Computed values

vdW-DF3-opt2 run on Hf5Fe4Ge [P4/mmm] finished: DOS near EF (about ±0.2 eV) = 0.485 states/eV per atom
DFT (PBEsol) run on Fe6NiPtN2 [P4/mmm], P4/mmm configuration, 33% heteroatomic pairs finished: net spin moment = 1.53 μB/atom
DFT-LDA run on Ge2HfSiO8 [Pmmm] finished: electron effective mass = 0.38 m_0
r2SCAN meta-GGA run on BaPt3Cu2 [P6/mmm], uniaxially strained by +2.4% along [0001], zero transverse strain finished: average nearest-neighbor distance = 2.728 angstrom, shortest Ba–neighbor distance in the first coordination shell = 3.185 angstrom, maximum first-shell Ba–neighbour separation r_max = 3.468 angstrom